Calculated properties

PdSeS (100) in Pca21, 5.8 Å thin film by r2SCAN meta-GGA → E_vac − E_CBM 4.67 eV
Sn3SeTe2 in P-3m1, (11-20) surface, 8.9 Å film by r2SCAN meta-GGA → E_vac − E_CBM 3.93 eV
4H-Ge in P63/mmc, (0001) surface, 20.0 Å film, hydrogen-capped by LAK → E_vac − E_CBM 3.87 eV
BaSiN2 in Cmce, (001) surface, 7.6 Å film by DFT (PBEsol) → E_vac − E_CBM 1.38 eV
CdHgTe2 in P3m1, (11-20) surface, 9.2 Å film by HSEsol → E_vac − E_CBM 4.00 eV
HfTiO4 in C2/m, (100) surface, 15.1 Å film by DFT (PBE) → E_vac − E_CBM 3.74 eV
Sb2S3 (antimony(III) sulfide) in R-3m, sheet, N = 2 layers by DFT-LDA → E_vac − E_CBM 5.46 eV
beta-Ge3N4 in P63/m, (0001) surface, 6.2 Å film by PBE+D3 → E_vac − E_CBM 4.94 eV
H2Al2SO3, sheet by PBE+D3(BJ) (remark: doubtful) → E_vac − E_CBM 1.29 eV
alpha-gallia (0001), 9.0 Å thin film by HSE06@PBE → E_vac − E_CBM 3.61 eV; vs experimental value: Ga2O3 (β): electron affinity 4 eV (bulk)
TiO2 (titania), (100) film, approx. thickness 14 Å, S instead of the outermost O by rVV10 → E_vac − E_CBM 6.28 eV
3R-molybdenum(IV) sulfide in R3m, sheet, N = 3 layers by PBE+D3(BJ) (remark: doubtful) → E_vac − E_CBM 4.37 eV; vs experimental value: MoS2 (P63/mmc): electron affinity 4 eV
α-quartz SiO2 in P3221, (0001) surface, 9.1 Å film by LAK → E_vac − E_CBM 4.33 eV; vs experimental value: SiO2 (amorphous): electron affinity 0.9 eV (298 K)
RuCoNiCu (100) in I-4m2, 3.6 Å thin film by r2SCAN meta-GGA → E_vac − E_CBM 4.73 eV
Li3Bi (trilithium bismuthide), (0001) film, thickness t ≈ 8 Å by DFT (PBE) → E_vac − E_CBM 2.15 eV
wurtzite aluminium phosphide (11-20) in P63mc, 9.7 Å thin film by r2SCAN meta-GGA → E_vac − E_CBM 3.75 eV